Crystal	Space group	Case	Method	Result
YAlO3	R-3c	-1.2% uniaxial strain along [0001]	PBEsol	lowest zone-center optical phonon frequency (negative if imaginary) 50.63 cm⁻¹
phenacite-type Ge₃N₄	-	+3% (0001) biaxial strain	r2SCAN	lowest zone-center optical phonon frequency (negative if imaginary) 113.4 cm⁻¹; relative permittivity ε_r (electronic contribution, averaged over directions) 5.001
SnGe3Te4	C2/m	-	LDA	lowest zone-center optical phonon frequency (negative if imaginary) -77.60 cm⁻¹
orthorhombic ordered Si₀.₅Sn₀.₅	Pmm2	-	PBE	lowest zone-center optical phonon frequency (negative if imaginary) 43.75 cm⁻¹